Simulation summary

Compound, Space group, Functional, Calculated energy band gap [eV]
La2Sc2O4SeS, Amm2, HSE, 3.4